DFT results

La2RhPd3P4 (space group P-4m2) | r2SCAN meta-GGA | E_form: -1.07 eV atom⁻¹
FrIn(SO4)2 (space group C2/m) | r2SCAN meta-GGA | E_form: -1.76 eV atom⁻¹
Ga5CoY3 (space group P-62m, hexagonal) | r2SCAN meta-GGA | E_form: -0.66 eV atom⁻¹
Eu4NaS5 (space group I4/m, tetragonal) | r²SCAN+rVV10 | E_form: -2.31 eV atom⁻¹
TlZnInSe3 (space group P21/m) | r²SCAN+rVV10 | E_form: -0.66 eV atom⁻¹
SnIr2Sc3 (space group P4/mmm, tetragonal) | r2SCAN meta-GGA | E_form: -0.95 eV atom⁻¹
RbPHSe3 (space group C2/m, monoclinic) | r²SCAN+rVV10 | E_form: -0.54 eV atom⁻¹
ScMg6S8 (space group Fm-3m, cubic) | r2SCAN meta-GGA | E_form: -1.62 eV atom⁻¹